First-principles data

When Nb3Si(PO4)6 in R3 is calculated with r²SCAN shifted to the HSE06 gap, the n_⊥c (λ = 589 nm) is 1.67 and the refractive index along the c axis at 589 nm is 1.35.
We ran r²SCAN on Cs2ScU3O12 in R-3m and found that its N(E_F) is 0.42 per eV per atom.
We ran r²SCAN on SrCu2Ag3 in P6/mmm and found that its lightness (L*) is 88, its colour parameter a* is 3, its CIE b* is 15 and its colour coordinate C* (CIELAB) is 15.
We ran r²SCAN on La2Ir2Ag in Immm and found that its plasma frequency is 3.69 eV, its root mean square (RMS) electron velocity on the Fermi surface is 4.38 ×10⁵ m/s, its ρ·λ is 18.0 ×10⁻¹⁶ Ω m², its smallest principal plasma frequency is 3.39 eV, its largest principal plasma frequency is 4.09 eV and its ρλ along the most favorable axis is 14.4 ×10⁻¹⁶ Ω m².
When Ge3As2Te6 in R-3m is calculated with GW (G0W0 from HSE06), the calculated E_g^dir is 0.53 eV, the Z(VBM) is 0.78, the renormalisation factor Z at the conduction-band minimum is 0.77, the calculated band gap including spin-orbit coupling is 0.32 eV and the calculated minimum direct band gap with spin-orbit coupling is 0.32 eV.
When Mg3Hf2TiN6 in C2/m is calculated with r²SCAN, the r2SCAN band gap without spin-orbit coupling is 1.09 eV.
When La4PdAgAu2 in R-3m is calculated with r²SCAN, the La 5d projected DOS at the Fermi level (states/eV per La atom) is 1.11, the La 4f projected DOS at the Fermi level (states/eV per La atom) is 0.14, the Pd 4d projected DOS at the Fermi level (states/eV per Pd atom) is 0.20, the Ag 4d projected DOS at the Fermi level (states/eV per Ag atom) is 0.077 and the Au 5d projected DOS at the Fermi level (states/eV per Au atom) is 0.10.
We ran r²SCAN+rVV10 on La4SnBi2 in I-42d and found that its E_form is -1.07 eV atom⁻¹.
We ran r²SCAN on LaYGa2 in Fm-3m and found that its mean imaginary dielectric constant ε₂ due to interband transitions at wavelengths of 800 to 2500 nm is 30.
When Cu6PS5Br in R3c is calculated with r²SCAN shifted to the HSE06 gap, the long-wavelength limit of the optical refractive index n_∞ is 2.66, the high-frequency dielectric constant ε_∞ is 7.09, the index of refraction at 589 nm is 2.88, the static electronic birefringence is 0.010, the 589 nm birefringence is 0.012 and the direct absorption edge (α = 1 μm⁻¹) is 2.62 eV.
We ran r²SCAN+rVV10 on PtTe2 in P63mc and found that its average Bader volume per Pt atom is 20.7 Å³ and its average Bader volume per Te atom is 29.2 Å³.
When TaCo3 in R-3m is calculated with r²SCAN, the lightness (L*) is 82, the colour parameter a* is -2, the CIE b* is -3 and the colour coordinate C* (CIELAB) is 3.
We ran r²SCAN on CrZn5 in Cmmm and found that its mean local plus induced spin moment per Cr atom is 3.35 μ_B.
When LaSc2O4 in Cmcm is calculated with r²SCAN, the plasma frequency is 2.87 eV, the root mean square (RMS) electron velocity on the Fermi surface is 4.68 ×10⁵ m/s, the ρ·λ is 30.3 ×10⁻¹⁶ Ω m², the smallest principal plasma frequency is 1.58 eV, the largest principal plasma frequency is 4.29 eV and the ρλ along the most favorable axis is 14.5 ×10⁻¹⁶ Ω m².
We ran r²SCAN on MgZr2Rh4Zn in R-3m and found that its 450 nm reflectance is 47 %, its 550 nm reflectance is 41 %, its 633 nm reflectance is 47 % and its 650 nm reflectance is 52 %.
When LaY3Sc in C2/c is calculated with r²SCAN, the La 5d projected DOS at the Fermi level (states/eV per La atom) is 0.71, the La 4f projected DOS at the Fermi level (states/eV per La atom) is 0.076, the Y 4d projected DOS at the Fermi level (states/eV per Y atom) is 0.76 and the Sc 3d projected DOS at the Fermi level (states/eV per Sc atom) is 0.81.
When MnAsO4 in Cmmm is calculated with r²SCAN+U, the number of 3d electrons per manganese atom in filled states is 4.9, the VBM-referenced center of mass of the occupied Mn 3d partial DOS is -3.31 eV, the number of 4s electrons per arsenic atom in filled states is 0.7, the VBM-referenced center of mass of the occupied As 4s partial DOS is -10.40 eV, the number of 4p electrons per arsenic atom in filled states is 1.2 and the VBM-referenced center of mass of the occupied As 4p partial DOS is -6.24 eV.
When C10H17O2PS in C2 is calculated with r²SCAN+rVV10 shifted to the HSE06 gap, the long-wavelength limit of the optical refractive index n_∞ is 1.68, the high-frequency dielectric constant ε_∞ is 2.83, the index of refraction at 589 nm is 1.70, the static electronic birefringence is 0.103, the 589 nm birefringence is 0.114 and the Abbe number (ν_d) is 47.
When C14H12O2S2 in P-1 is calculated with r²SCAN+rVV10 shifted to the HSE06 gap, the 589 nm refractive index along an indicatrix axis inclined at 8° to b is 1.79, the n (λ = 589 nm, E at 18° to c) is 1.90 and the n (λ = 589 nm, E at 39° to a) is 2.04.
We ran r²SCAN on LuYO3 in C2 and found that its effective mass of electrons is 0.51 m_e.
When LaCo2GeB in I4mm is calculated with r²SCAN, the shear elastic modulus is 70.0 GPa, the modulus of elasticity is 176 GPa, the lateral contraction ratio ν is 0.26, the density is 7.40 g/cc, the bulk modulus under hydrostatic loading is 118 GPa and the universal anisotropy index A^U is 0.48.
When Ac3NiAl2O9 in P-3m1 is calculated with r²SCAN+U, the E_form is -3.25 eV atom⁻¹.
We ran r²SCAN on AgPt(SO4)2 in C2/m and found that its maximum sphere-projected spin moment is 0.54 μ_B.
We ran r²SCAN on Sr2Cu4AuAs3 in P-4m2 and found that its mean imaginary dielectric constant ε₂ due to interband transitions at wavelengths of 800 to 2500 nm is 17.
When C6H18Cl2O6P2Pd in Cc is calculated with r²SCAN+rVV10, the hole effective mass at 12° from [101] is 38 m_e.
We ran r²SCAN on HfTiPd in I4mm and found that its number of 5d electrons per hafnium atom in filled states is 3.1, its mean energy of the filled hafnium 5d states measured from the Fermi level is -1.91 eV, its number of 3d electrons per titanium atom in filled states is 2.8, its mean energy of the filled titanium 3d states measured from the Fermi level is -1.49 eV, its number of 4d electrons per palladium atom in filled states is 9.2 and its mean energy of the filled palladium 4d states measured from the Fermi level is -3.99 eV.
When Mg2Ru12P7 in P-6 is calculated with r²SCAN, the lightness (L*) is 78, the colour parameter a* is 0.00, the CIE b* is -1 and the colour coordinate C* (CIELAB) is 1.
We ran r²SCAN+rVV10 on Tl2Cd3Cl8 in C2/m and found that its electron effective mass m_e* at 21° from the (001) normal is 0.38 m_e, its m_e* along b is 0.56 m_e and its effective mass of electrons in the [10−1] direction is 0.97 m_e.
We ran r²SCAN on HfZrCO in R3m and found that its O quadrupolar coupling constant C_Q (absolute value) is 0.589 MHz and its max. NQR freq. (O) is 0.177 MHz.
When C17H12F4O in P-1 is calculated with r²SCAN+rVV10, the average Bader volume per C atom is 9.8 Å³, the average Bader volume per H atom is 6.8 Å³, the average Bader volume per O atom is 12.9 Å³ and the average Bader volume per F atom is 15.2 Å³.
When ZnAlPS in R3m is calculated with r²SCAN, the effective mass of electrons in the (001) plane is 0.36 m_e and the electron m* (∥ c) is 0.42 m_e.
When Cm6HfO12 in R-3 is calculated with r²SCAN, the total magnetization is 40 μB per formula unit, the magnetization is 1.67 T and the degree of spin polarisation at the Fermi energy is 100 %.